Simulation summary

Au2S (gold(I) sulfide) in Pn-3m, #224, under an applied pressure of 1 GPa by HSE06+D3(BJ) => calculated band gap E_g 2.88 eV
beta′-AuZn by WC+SOC => calculated band gap E_g 0.00 eV; vs lab value: band gap = 0 eV (CsCl type, a metal, no gap)
rocksalt magnesium oxide by mBJ => calculated band gap E_g 6.78 eV; vs lab value: band gap = 7.8 eV (rock-salt, approximate)
cadmium beryllium selenide (Cd2BeSe3) in I-4m2, #119 by PBE0@PBE => calculated band gap E_g 2.71 eV
B2NAs in P-4m2, #115 by r2SCAN => calculated band gap E_g 0.15 eV
Al3P2Sb in I-4m2, +1.6% biaxial strain in the (001) plane, other dimensions held by RPBE => calculated band gap E_g 1.16 eV
ordered W0.5Mo0.5 in P2_1/m, #11 by PBE => calculated band gap E_g 0.00 eV
c-boron nitride, under an applied pressure of 2 GPa by PBE => calculated band gap E_g 4.47 eV; vs lab value: BN (cubic, F-43m) at ambient pressure: band gap = 6.2 eV (indirect)